Within SevenNet-0 (machine-learned potential), Fe (Fm$\bar{3}$m) is found to have an incompressibility of 36 GPa. Experiment gives Fe (Im-3m) a bulk modulus of 173 GPa (single crystal, from single-crystal elastic constants).
MoWSSe$_3$ (P3m1) was studied in DFT-LDA, where its volume equals 18.9 Å³/atom.
Within MACE-MPA-0 (machine-learned potential), tetragonal ordered Ba0.5Ca0.5SnO3 (P4/mmm) is found to have a Voigt–Reuss–Hill shear modulus of 80.13 GPa, a Young's modulus (Voigt–Reuss–Hill average) of 202.3 GPa, a C11 of 262.8 GPa, a C12 of 87.46 GPa, a C13 of 77.54 GPa and a C33 of 266.6 GPa.
FeNbSb (F$\bar{4}$3m) was studied in SevenNet-l3i5 (machine-learned potential) (remark: without LO-TO splitting), where its highest optical phonon frequency at Γ equals 219 1/cm.
Within DFT (PBEsol), SnHfMg$_4$Si$_2$N$_8$ (P1) (on the lattice of Mg4SnGeSi2N8) is found to have a conduction-band effective mass of 0.35 m_0.
SnCoCu$_2$Se$_4$ (I$\bar{4}$2m) (+2.4% biaxial strain in the (110) plane) was studied in DFT (PBEsol) (remark: doubtful: the k-mesh, or the interpolation on it, may be too coarse), where its density of electronic states g(E) within roughly 0.2 eV on either side of the Fermi level equals 0.505 states/eV per atom.
Sn$_2$K$_2$Se$_5$ (C2/c) (+2% biaxial strain in the (010) plane) was studied in DFT (PBEsol), where its cell parameter a equals 11.78 Å, its unit-cell edge length b equals 8.001 Å, its c lattice constant equals 12.12 Å, its density equals 4.339 g/cm3, its average nearest-neighbor distance equals 2.735 Å and its shortest K–neighbor distance in the first coordination shell equals 3.274 Å.
Within SevenNet-l3i5 (machine-learned potential), Sn2CGe (P-4m2) (remark: without LO-TO splitting) is found to have a highest optical phonon frequency at Γ of 405 1/cm.
ZnMg$_5$O$_6$ (Cmmm) (at 2.5 GPa) was studied in DFT (PBEsol), where its volume equals 9.3 Å³/atom.
Ti$_2$VHfO$_8$ (Cmm2) (+1% biaxial strain in the (100) plane) was studied in DFT (PBEsol), where its highest spin magnetic moment among all atomic sites equals 0.894 Bohr magnetons, its total energy per atom referenced to zero strain equals 2.603 meV per atom and its average in-plane stress (σ$_{xx}$ + σ$_{yy}$)/2 (tensile > 0) equals 4.196 GPa.
FeB (Pnma) (-1.2% uniaxial strain along [010]) was studied in MACE-MPA-0 (machine-learned potential), where its total energy per atom referenced to zero strain equals 0.956 meV per atom and its uniaxial stress σ (positive in tension) equals -3.292 GPa.
Within DFT-LDA, Pb$_3$S$_2$Te (Cmmm) is found to have an enthalpy of formation of -0.46 eV/atom.
2H-SiGe (-2.4% uniaxial strain along [11-20]) was studied in PET-OMAD-S (machine-learned potential), where its volume equals 20.9 Å³/atom.
Within optB88-vdW, simple cubic As (remark: doubtful: the k-mesh, or the interpolation on it, may be too coarse) is found to have an incompressibility of 70 GPa. When As (R-3m) is measured, the bulk modulus is 63.1 GPa (298 K).
Within PET-OMAD-S+D3(BJ) (machine-learned potential), Al$_3$P$_2$Sb (P3m1) (on the lattice of Ga3P2Sb) is found to have an incompressibility of 79 GPa.
Within HSE06 hybrid DFT, TiFeCu$_2$Se$_4$ (I$\bar{4}$2m) is found to have a net magnetization of 0.00 μ_B/atom.